Simulation summary

formula, symmetry, functional, incompressibility [GPa]
Ti5SiO12, P1, rigid-ion Morse (force field), 31
La3RhIn3Sn2, P-62m, PET-OMat-S (machine-learned potential), 60
BaAg4Sb2, P42/mnm, PET-OMAD-S (machine-learned potential), 62
NiCoFe10, P-1, MEAM (force field), 181
Al2LaC2, P-3m1, PBEsol, 143
Ag3Br5, C2/m, PET-OMat-S (machine-learned potential), 11
Ga3In3SeTe5, Cm, PET-OMAD-S+D3(BJ) (machine-learned potential), 28
CuZr6Te2, P-62m, PET-OMat-S (machine-learned potential), 107